DFT results

compound & space group & functional & transverse speed of sound in a polycrystal [km/s] & elastic Debye temperature [K] \\
\hline
AuRbSeTe$_2$ & C2/c, monoclinic & DFT-PBEsol & 0.970 & 101.0 \\
RhCsFrF$_5$ & Pmmm, orthorhombic & DFT-HSE06 & 1.636 & 190.1 \\
PbSb$_2$O$_6$ & C2/m, monoclinic & DFT-r2SCAN & 2.592 & 347.4 \\
MgZnZr6O2 & Fm-3m & PBEsol+U & 1.949 & 254.5 \\
In$_3$Ir$_3$Zr$_2$HfMg$_3$ & Imm2, orthorhombic & MACE-MPA-0+D3(BJ) (machine-learned potential) & 2.406 & 309.2 \\
NaZnCdAlSe3S & P1 & MACE-MPA-0 (machine-learned potential) & 1.871 & 211.5 \\
Ga$_2$Se$_2$S & Cm, monoclinic & PET-MAD-S 1.6 (machine-learned potential) & 1.958 & 217.0 \\
Co$_4$Fe & R$\bar{3}$m, rhombohedral & DFT-PBEsol & 3.166 & 481.0 \\
BaAuNaTeSe & P2, monoclinic & PET-OMat-S (machine-learned potential) & 1.222 & 126.2 \\
BeK$_2$Rb$_2$P$_2$ & R3m, rhombohedral & PET-OMat-S (machine-learned potential) & 1.873 & 190.5 \\
GaSc$_2$YN$_4$ & Cmmm, orthorhombic & DFT-PBEsol & 4.551 & 666.2 \\
FePtNi10 & C2/m & EAM (force field) & 2.712 & 406.1 \\
Be2Si2P3As & C2 & DFT-r2SCAN & 5.012 & 637.7 \\
Sc$_4$Ba$_3$O$_9$ & R$\bar{3}$m, rhombohedral & DFT-PBEsol & 3.522 & 483.4 \\
CdPbCaO$_2$I$_2$ & Cm, monoclinic & DFT-PBEsol & 1.558 & 179.7 \\
AlInCu$_2$S$_2$Se$_2$ & P1, triclinic & DFT-PBEsol & 2.397 & 290.6 \\
CdZn$_3$SSe$_2$Te & Pm, monoclinic & Stillinger-Weber (force field) & 2.518 & 287.6 \\
Ni$_5$MnP & P4/mmm, tetragonal & DFT-PBEsol & 3.413 & 508.8 \\
SnGe$_2$SiO$_8$ & C2/m, monoclinic & DFT-PBEsol & 4.672 & 726.5 \\
Pb4SeS2Te & C2/m & DFT-PBEsol & 1.911 & 208.0 \\
Cd2Hg2SSe2Te & C2 & Stillinger-Weber (force field) & 1.857 & 202.2 \\
Au$_2$Cs$_4$SbAs & Amm2, orthorhombic & DFT-HSE06 & 0.910 & 88.82 \\
PdCoSrBaN & Imma, orthorhombic & DFT-PBEsol & 2.280 & 275.8 \\
Au$_2$Mg$_2$Cs$_2$Se$_3$S & Cm, monoclinic & DFT-PBEsol & 1.301 & 142.3 \\
PbZrCaO$_5$ & P$\bar{1}$, triclinic & DFT-PBEsol & 2.720 & 376.9 \\
Ca$_3$S$_2$Se & Immm, orthorhombic & DFT-r2SCAN & 3.666 & 417.3 \\
PbSnGeSi & I2$_1$2$_1$2$_1$, orthorhombic & PET-OMAD-S (machine-learned potential) & 1.869 & 203.2 \\
Pd$_4$La$_2$CaSrAs$_4$ & C2/m, monoclinic & PET-OMat-S (machine-learned potential) & 1.972 & 231.9 \\
InMoCa$_2$N & P4/mmm, tetragonal & DFT-HSE06 & 3.183 & 379.5 \\
Ag$_{10}$PtPd & C2/m, monoclinic & EAM (force field) & 1.761 & 231.9 \\
Al$_2$Au$_2$SeS$_3$ & C2, monoclinic & DFT-PBEsol & 1.749 & 212.4 \\
Cs2Cd2SSe2 & C2/m & DFT-PBEsol & 1.448 & 150.7 \\